Simulation summary

At the r²SCAN molecular dynamics level, one impact of a neutral 15 eV He atom on W(100) without adsorbates (incidence: normal, impact parameters: 1.21 Å and 1.58 Å (two first-layer W atoms), slab temperature: 0 K, depth origin: topmost host atom, positive downward) (remark: one trajectory, not a mean) shows an instantaneous separation r between the projectile and its nearest neighbour at 18.2 fs of 1.45 Å, an instantaneous separation r between the projectile and its nearest neighbour at 22.2 fs of 1.24 Å, an instantaneous separation r between the projectile and its nearest neighbour at 28.8 fs of 1.51 Å, an instantaneous separation r between the projectile and its nearest neighbour at 38.3 fs of 1.61 Å, an instantaneous separation r between the projectile and its nearest neighbour at 44.7 fs of 2.41 Å and an instantaneous separation r between the projectile and its nearest neighbour at 50.6 fs of 3.50 Å.
According to r²SCAN molecular dynamics, one impact of a neutral 25 eV Ar atom on initially bare Si(100), with buckled dimers (p(2×2)), after adding 10.2 Cl per nm² (incident along the normal, aimed at a point 0.1 Å from the highest atom, which is Cl, on a line that passes 0.10 Å from Cl 1.0 Å above the top and 1.68 Å from Si at the top, slab at 0 K, depths below the host's highest atom, negative above it) (remark: one trajectory, not a mean) has an instantaneous separation r between the projectile and its nearest neighbour at 1.2 fs of 3.67 Å, an instantaneous separation r between the projectile and its nearest neighbour at 7.1 fs of 3.02 Å, an instantaneous separation r between the projectile and its nearest neighbour at 13.1 fs of 2.38 Å, an instantaneous separation r between the projectile and its nearest neighbour at 19.5 fs of 1.81 Å, an instantaneous separation r between the projectile and its nearest neighbour at 24.4 fs of 1.64 Å and an instantaneous separation r between the projectile and its nearest neighbour at 46.1 fs of 3.16 Å.
At the r²SCAN molecular dynamics level, one impact of a neutral 6.8 eV Xe atom on bare Pt(111) (incident at 30° from the normal, on a line that passes 1.18 Å from Pt at the top and 1.58 Å from Pt at the top, slab at 0 K, depths below the host's highest atom, negative above it) (remark: one trajectory, not a mean) shows an instantaneous separation r between the projectile and its nearest neighbour at 1.3 fs of 4.46 Å, an instantaneous separation r between the projectile and its nearest neighbour at 24 fs of 3.83 Å, an instantaneous separation r between the projectile and its nearest neighbour at 44.4 fs of 3.22 Å, an instantaneous separation r between the projectile and its nearest neighbour at 65.1 fs of 2.63 Å, an instantaneous separation r between the projectile and its nearest neighbour at 88.1 fs of 2.16 Å and an instantaneous separation r between the projectile and its nearest neighbour at 93.9 fs of 2.13 Å.
At the r²SCAN molecular dynamics level, one impact of a neutral 25 eV H atom on bare m-HfO₂(-111) surface (incident along the normal, aimed at a point 0.1 Å from the highest Hf atom, on a line that passes 1.69 Å from O at the top and 0.10 Å from Hf 0.9 Å below the top, slab at 0 K, depths below the host's highest atom, negative above it) (remark: one trajectory, not a mean) shows an instantaneous separation r between the projectile and its nearest neighbour at 5.7 fs of 1.14 Å, an instantaneous separation r between the projectile and its nearest neighbour at 6.6 fs of 1.66 Å, an instantaneous separation r between the projectile and its nearest neighbour at 7.6 fs of 1.94 Å, an instantaneous separation r between the projectile and its nearest neighbour at 8.5 fs of 2.36 Å and an instantaneous separation r between the projectile and its nearest neighbour at 9.4 fs of 2.86 Å.